First-principles data

Calculations on AuIn₄Ni (space group P4/mmm) with vdW-DF-cx yield an atomic volume of 21 Å³/atom.
Calculations on Hf2S (space group P-3m1) with PET-OMAD-S (machine-learned potential) yield a single-crystal elastic constant C44 of 88.00 GPa, an isotropic Poisson ratio (VRH) of 0.299, a longitudinal sound velocity vl (polycrystalline) of 4.254 km/s, a polycrystalline shear wave velocity of 2.276 km/s and a ΘD (elastic) of 284.6 K.
With r²SCAN, we obtain for AgCaLaPd (space group F4̄3m) a heat of formation of -0.5 eV per atom.
With HSE06+BSE, we obtain for wurtzite magnesium sulfide (space group P6₃mc) (starting from the wurtzite structure) a refractive index at 589 nm including excitonic effects of 2.266. As measured, MgS (halite structure, Fm-3m) has a refractive index of 2.27 (at 589 nm).
With GGA-PBEsol, we obtain for Mg₃S₃SeZn (space group R3m) (biaxially strained by +1% in the (112̄0) plane) (remark: without LO-TO splitting) a highest phonon wavenumber at q = 0 (without LO–TO splitting) of 384 1/cm.
With HSE, we obtain for BaGa₂Sn₂Sr (space group P4mm) (same cell size and shape as BaSrGa₂Al₂) a theoretical Eg of 0.0 eV.
Calculations on InRh₃ (space group Pm3̄m) (same cell size and shape as Pt₃In) with SG4 (remark: without LO-TO splitting) yield a highest phonon wavenumber at q = 0 (without LO–TO splitting) of 191 1/cm.
Calculations on TaPO5 (space group P4/nmm) (on the lattice of TaSbO5) with r2SCAN+D3(BJ) (remark: without LO-TO splitting) yield a highest phonon wavenumber at q = 0 (without LO–TO splitting) of 999 1/cm.
Calculations on CHf₃N₃Ti (space group Pmmm) with r2SCAN+SOC yield a heat of formation of -1.7 eV per atom.
With DFT-LDA, we obtain for ordered HfZn₀.₅Cd₀.₅ (space group P4/mmm) (remark: doubtful: the average over energy may be far from the value at the Fermi level itself, and can even change the other way) an electronic density of states near the Fermi level (within about 0.2 eV) of 0.839 states/eV per atom.
With GGA-PBEsol, we obtain for Al₅PdTi (space group P4/mmm) a single-crystal elastic constant C33 of 186.0 GPa, a single-crystal elastic constant C44 of 62.38 GPa, an isotropic Poisson ratio (VRH) of 0.289, a longitudinal sound velocity vl (polycrystalline) of 6.696 km/s, a polycrystalline shear wave velocity of 3.645 km/s and a ΘD (elastic) of 478.8 K.
Calculations on TaCu (space group Cmcm) with WC yield a theoretical Eg of 0.0 eV.
With HSE, we obtain for rock-salt InP (space group Fm-3m) a heat of formation of 0.0 eV per atom. In the lab, InP (F-43m) shows a formation enthalpy of -88.7 kJ/mol (298 K).
Calculations on Ag₅Cr (space group Cmmm) with PET-OMat-S (machine-learned potential) (remark: without LO-TO splitting) yield a highest phonon wavenumber at q = 0 (without LO–TO splitting) of 177 1/cm.
Calculations on Al₂In₃P₃Sb₂ (space group R3m) ([112̄0]–[0001] shear strain: +1.5%) with GGA-PBEsol yield a lowest zone-center optical phonon frequency (negative if imaginary) of 28.04 1/cm.
Calculations on SnGeTe3 (space group P-31m) with r2SCAN+rVV10 yield a theoretical Eg of 0.0 eV.
Calculations on Al₄AuMg (space group C2/m) with WC yield an atomic volume of 17 Å³/atom.
Calculations on Ni₃Pb (space group Pm3̄m) (same cell size and shape as Pt₃Pb) with PET-OMat-S (machine-learned potential) yield a lowest zone-center optical phonon frequency (negative if imaginary) of -40.77 1/cm.
With PET-OMat-S (machine-learned potential), we obtain for AgGaGeSe4 (space group I-4) a bulk modulus B0 of 30 GPa.
Calculations on B20 AlPt with rev-vdW-DF2 yield an atomic volume of 15 Å³/atom.
Calculations on Fe₃Zn (space group P4/mmm) with HSE yield a lowest zone-center optical phonon frequency (negative if imaginary) of 77.42 1/cm.
With r2SCAN+D3(BJ), we obtain for chalcopyrite silver gallium telluride an effective mass of electrons of 0.08 mₑ.
With GGA-PBEsol, we obtain for Al₅As₂N₂Sb (space group R3m) (remark: without LO-TO splitting) a highest phonon wavenumber at q = 0 (without LO–TO splitting) of 690 1/cm.
Calculations on Si4GeSn3 (space group P2) with HSE12s yield an arithmetic mean of the Voigt and Reuss shear moduli of 46.94 GPa, a polycrystalline Young's modulus (Hill) of 115.1 GPa, an isotropic Poisson ratio (VRH) of 0.226, a theoretical Vickers hardness (Hv, empirical model) of 7.087 GPa, a longitudinal sound velocity vl (polycrystalline) of 5.476 km/s and a polycrystalline shear wave velocity of 3.257 km/s.